AgC₂N₃ in Cmcm was studied in HSE06+D3(BJ), where its effective mass of electrons equals 0.41 m_0.

C₄H₉NO₄Se in Pc was studied in HSE06+D3(BJ) (remark: doubtful: the cell isn't fully relaxed), where its effective mass of electrons equals 2.42 m_0.

Within optB88-vdW, ordered Rb₀.₅K₀.₅Cu₂Cl₂I in Pm is found to have an effective mass of electrons of 0.37 m_0.

Within r2SCAN meta-GGA, BSb in P4₂/mnm is found to have an effective mass of electrons of 0.36 m_0.

In₃LuSr₂O₈ in R-3m was studied in r2SCAN meta-GGA, where its effective mass of electrons equals 0.32 m_0.

KCu2PSe4 in I222 was studied in r2SCAN meta-GGA (remark: doubtful), where its effective mass of electrons equals 0.66 m_0.

Within r²SCAN+D3(BJ), B7NAs6 in I-4m2 is found to have an effective mass of electrons of 0.32 m_0.

ordered Hf₀.₅Zr₀.₅SnO₄ in P422 was studied in DFT (PBEsol), where its effective mass of electrons equals 0.44 m_0.